r²SCAN predicts that K2SnIrO6 [Fm-3m] has a density of 6.41 g cm⁻³, a decomposition energy ΔEd (compound minus competing phases) of 80 meV/atom and an energy of cohesion of 4.30 eV atom⁻¹. r²SCAN+U gives MgMnO6Y2 [No. 14] a mean atomic volume of 11 Å3/atom. r²SCAN gives Rb2Pt3Au2 [R-3m] a computed band gap of 0.0 eV. r²SCAN predicts that MgO6OsSr2 [No. 87] has an energy liberated on incorporation of CO2 of 1.26 eV per molecule and a CO2 uptake by weight in the first reaction step of 18.1 %. r²SCAN gives LuPaRh2 [No. 14] a ΔHf of -0.9 eV atom⁻¹. PBE gives Li2Ca4Te5 [Imm2] a mean atomic volume of 30 Å3/atom. r²SCAN gives Cl3NiRb [No. 221] a largest atomic magnetic moment of 1.53 μB, a magnetic polarization J of 0.00 T and an energetic preference for ferromagnetism over the lowest-lying alternative ordering of -208 meV per magnetic atom. In the lab, Cl3NiRb (P63/mmc) shows an ordered moment of 1.6 μB (for Ni, extrapolated to 0 K). r²SCAN+U predicts that AgVF8 [P-1] has a density of 3.96 g cm⁻³ and a decomposition energy ΔEd (compound minus competing phases) of 70 meV/atom. HSE06 predicts that AsK3 [No. 191] has a ΔHf of -0.3 eV atom⁻¹. When AsK3 (P63/mmc) is measured, the formation enthalpy is -186.2 kJ/mol (298 K). r²SCAN predicts that H3LuZr [No. 166] has a ΔHf of -0.6 eV atom⁻¹. r²SCAN predicts that TbCd3 [P63/mmc] has a ΔHf of -0.3 eV atom⁻¹. r²SCAN+rVV10 predicts that SbSeTeTl [No. 11] has a mean atomic volume of 31 Å3/atom. r²SCAN+U predicts that Cs2F5HV2 [No. 63] has a magnetic moment of 0.0 Bohr magnetons per atom. r²SCAN predicts that Mn5O8Rb2 [No. 5] has a ΔHf of -2.0 eV atom⁻¹. r²SCAN+U gives Rb2PaTaO6 [Fm-3m] a density of 7.57 g cm⁻³. HSE06 gives KO4SrTa [No. 63] a computed band gap of 5.0 eV. r²SCAN predicts that Al9Ce2Mn8 [No. 166] has a largest atomic magnetic moment of 3.58 μB, a magnetic polarization J of 0.92 T and an absolute value of the spin polarization at EF of 40 %. r²SCAN+rVV10 predicts that Ba3PbS4 [No. 47] has a density of 5.00 g cm⁻³, a decomposition energy ΔEd (compound minus competing phases) of 14 meV/atom and an energy of cohesion of 4.75 eV atom⁻¹. HSE06 predicts that KNaCa3Sn2 [R3m] has a computed smallest direct band-gap energy Eg,dir of 1.06 eV. r²SCAN+U gives Ce2O13U5 [No. 1] a largest atomic magnetic moment of 1.69 μB, a magnetic polarization J of 0.47 T and an energetic preference for ferromagnetism over the lowest-lying alternative ordering of 1 meV per magnetic atom. r²SCAN gives B4HNiV4 [No. 44] a ΔHf of -0.7 eV atom⁻¹. HSE06 predicts that Cs2S4SiZn [No. 5] has a computed band gap of 4.7 eV. r²SCAN predicts that SrGa2As2 [P2/m] has a mean atomic volume of 24 Å3/atom. r²SCAN+U+rVV10 predicts that MnSeO4·H2O [No. 15] has a ΔHf of -1.2 eV atom⁻¹. r²SCAN+rVV10 gives Cs4CoO2Te [Immm] a magnetic moment of 0.0 Bohr magnetons per atom. an optimally tuned hybrid with spin-orbit coupling gives Hf2O6Sn [No. 29] a computed band gap of 5.5 eV. r²SCAN predicts that Gd2RhTl8 [P4/mmm] has a density of 12.09 g cm⁻³, a decomposition energy ΔEd (compound minus competing phases) of 27 meV/atom, an energy of cohesion of 2.99 eV atom⁻¹ and a density of states at the Fermi energy of 0.45 per eV per atom. r²SCAN+rVV10 gives Ga(SO4)F [C2/m] a magnetic moment of 0.0 Bohr magnetons per atom. r²SCAN+rVV10 predicts that ferroelectric P2S6Sn2 has a computed band gap of 2.5 eV. r²SCAN predicts that HfLa2O6Ti [No. 14] has a largest atomic magnetic moment of 1.09 μB, a magnetic polarization J of 0.00 T and an energetic preference for ferromagnetism over the lowest-lying alternative ordering of -20 meV per magnetic atom. r²SCAN predicts that AlMnTi2 [No. 216] has a magnetic moment of 0.0 Bohr magnetons per atom. HSE06 predicts that F6MgMnRb2 [No. 123] has a spin-alignment-induced bandgap narrowing in HSE06 of 0.90 eV and a HSE06 energy gap of the FM spin configuration of 5.13 eV.